LaCu2Zn2 (I4/mmm) | BEEF-vdW | D(E) averaged from about 0.2 eV below to about 0.2 eV above EF: 0.689 states/eV per atom | shear modulus (VRH average): 13.34 GPa | Hill-averaged Young's modulus: 37.56 GPa | C11: 79.82 GPa | C12: 58.79 GPa | C13: 63.58 GPa